ZnNd2O4 (space group Pmm2, No. 25)
functional: HSE06
remark: 4f levels left out
calculated E_g^dir: 3.38 eV

CaLaO4N (space group Cm, No. 8)
functional: HSE06
calculated E_g^dir: 3.64 eV
mass density: 3.97 g/cm³
energy relative to competing phases: 85 meV atom⁻¹

PaOF3 (space group C2/m, No. 12)
functional: HSE06
calculated E_g^dir: 5.21 eV

Nb2Cs5S4Br9 (space group Immm, No. 71)
functional: HSE06
calculated E_g^dir: 2.77 eV

CsBr2F (space group P4/mmm, No. 123)
functional: HSE06
calculated E_g^dir: 3.15 eV

MnAgO2 (space group C2/m, No. 12)
functional: r2SCAN
calculated E_g^dir: 1.05 eV

Pb7Th3Si6O25 (space group P1)
functional: HSE06
calculated E_g^dir: 4.29 eV

K2HgGeSe4 (space group I-42m)
functional: HSE06
calculated E_g^dir: 2.43 eV

AlZnNaN2 (space group P3m1, No. 156)
functional: r2SCANh
calculated E_g^dir: 1.77 eV
mass density: 4.02 g/cm³
energy relative to competing phases: 64 meV atom⁻¹

MnBePbO4 (space group Pnma, No. 62)
functional: r2SCAN+U
calculated E_g^dir: 1.79 eV

VCdO3 (space group Pnma, No. 62)
functional: HSE06
calculated E_g^dir: 2.91 eV

CaSr3SiI4 (space group C2/m, No. 12)
functional: HSE06
calculated E_g^dir: 0.78 eV

RhAgRb2Br6 (space group P-3m1, No. 164)
functional: HSE06
calculated E_g^dir: 2.29 eV

CaPtC2N2 (space group Immm, No. 71)
functional: r2SCAN
calculated E_g^dir: 0.70 eV

CrCuSe2 (space group R3m, No. 160)
functional: HSE06
calculated E_g^dir: 1.72 eV

Ni3Rb2O4 (space group R-3m, No. 166)
functional: HSE06
calculated E_g^dir: 3.78 eV